DFT results

LiScIrSb(110) (space group F-43m), 9.0 Å thick; r2SCAN meta-GGA; work function φ 2.5 eV